| Compound | System | Theory | Remark | Result |
|---|---|---|---|---|
| Ru(0001) surface with a 1/4 ML p(2×2) oxygen adlayer in hcp hollow sites | C atom (bonded to H, O and 2 C) of intact adsorbed iPrOH, adsorbate coverage of 0.99 per nm² | r2SCAN on r2SCAN+rVV10 geometries | - | Bader charge of C (ground state) 0.47 e; Bader charge of C (with the core hole, counting its charge) -0.63 e; adsorbate's gain of Bader electrons with the core hole (which overstates the charge transfer) 0.32 |
| Si dangling bond with mixed back-bonding (two C, one N) near nitrided-SiO2-covered 4H-SiC(11-20) | 0.6 Å into the 4H-SiC from interface 2, total charge 0, reaction: Si• + H2O → Si-OH + H | HSE06 + transition-state theory with a kT/h prefactor | one path at one site in one model; the bonds that change differ from those named; an end point may not be fully relaxed; the path dips below its start; the reactants have a lower arrangement; not checked against measurements | log10 of the zero-point-corrected forward rate per second (at 125 °C) 3.5; log10 of the zero-point-corrected forward rate per second (at 400 °C) 7.6 |
| clean surface of InGaZnO₄ in the amorphous phase | F atom (bonded to Si, and to Ga of the surface) of intact adsorbed SiF4, adsorbate coverage of 0.86 per nm² | HSE06 ΔSCF on r2SCAN+rVV10 geometries | its lab check passed, but had no case like this; one small patch, and a learned potential made the glass | core-level F 1s binding energy (from the vacuum level of the adsorbate-free surface, calibrated to one measured line) 691.50 eV |
| clean m-ZrO₂(1̄11) | surface Zr atom (bonded to 6 O, and to F of the adsorbate; 1.2 Å below the adsorbate-free surface's top heavy atom) beside reacted F2 (split into 2 × F (on Zr)), adsorbate coverage of 0.75 per nm² | PBEsol ΔSCF on r2SCAN+rVV10 geometries | its lab check passed, but had no case like this; its calibration, in a metal, may not carry over; other products may be lower; less sure for a transition metal in a compound | core-level Zr 3d5/2 binding energy (from the vacuum level of the adsorbate-free surface, calibrated to one measured line) 186.78 eV |